Simulation summary

| formula | symmetry | system | functional | cohesive energy [eV per atom] | experiment |
|---|---|---|---|---|---|
| brannerite-type MgV2O6 | - | - | DFT-r2SCAN | 5.78 | - |
| KEuSiS4 | P2_1 | - | r2SCAN+rVV10 | 4.42 | - |
| K2AgIn3Se6 | C2/c | - | r2SCAN+rVV10 | 3.34 | - |
| tetragonal TlSe | I4/mcm | on the r2SCAN+rVV10 structure | RPA | 2.65 | - |
| indium chloride (InCl3) | C2/m | on the r2SCAN+rVV10 structure | AFQMC | 3.05 | cohesive energy 2.92 eV per atom (heats of formation) |
| BaCuSF | P4/nmm | - | r2SCAN+rVV10 | 4.90 | - |
| Ti-Ag compound Ti2Ag | I4/mmm | on the r2SCAN structure | RPA | 4.04 | - |
| Ti3GeC2 | P63/mmc | - | DFT-r2SCAN | 6.48 | - |
| copper iron selenide (CuFeSe2) | P-42m | - | DFT-r2SCAN | 3.79 | - |
| lithium zinc germanide (Li2ZnGe) | F-43m | - | DFT-r2SCAN | 2.48 | - |
| TlInP2Se6 | P-1 | - | DFT-r2SCAN | 3.02 | - |
| Sc-Au compound ScAu2 | I4/mmm | - | DFT-r2SCAN | 4.47 | - |
| Ru2VSi | Fm-3m | - | DFT-r2SCAN | 6.11 | - |
| Au-In compound AuIn2 | Fm-3m | - | r2SCAN+rVV10 | 3.33 | - |
| monoclinic GaTe | C2/m | - | DFT-r2SCAN | 2.99 | - |
| GdCd4O(BO3)3 | Cm | - | r2SCAN+rVV10 | 5.43 | - |